Simulation summary

* SiO₂ (amorphous, surface OH: 4.1 nm⁻²), band of the O-H stretch of hydrogen-bonded OH bonded to Si (the lower in wavenumber of 2 such; 2 modes per cell) at the reacting site after the step O-H* + Si(nPr)(OMe)3 → O-Si(OMe)3* + C3H8, 1.5 nm² supercell: rev-vdW-DF2 (remark: one small patch, and a learned potential made the glass; the product may have lower forms) mean bond distance of the stretching bonds 0.995 Å